formula  space group  case  functional  net magnetic moment μ [Bohr magnetons per atom]
CaCoAuSiGe  No. 115  2/2 superlattice  r²SCAN  0.31
Ti$_2$Fe$_4$AlGa  No. 123  1/1 superlattice  r²SCAN  0.17